Simulation summary

Mo self-diffusion along the Σ5 (310)[001] symmetric tilt grain boundary in bcc Mo / PBEsol (remark: the same calculation in r2SCAN missed its lab check) / Mo vacancy formation energy 2.02 eV / Mo self-interstitial atom formation energy 1.99 eV